Simulation summary

We ran DD-PBE0 on HSE06 geometries on a complex of a Ta substitutional on Hf and an Y substitutional on Hf (TaHf–YHf) in o-HfO2 (No. 29) (charge -1, spin 1/2, about C1 symmetry, nucleus: Hf with 7 O at 2.04 to 2.24 Å, 3.47 Å from the atom with the most spin) (remark: hardly checked against measurements for such a metal; the electron may be partly the host's own; the isotropic part lacks core polarization) and found that its ¹⁷⁷Hf isotropic hyperfine parameter a_iso is 10.5 MHz and its ¹⁷⁷Hf anisotropic hyperfine parameter b (A∥ = a + 2b) is -0.32 MHz.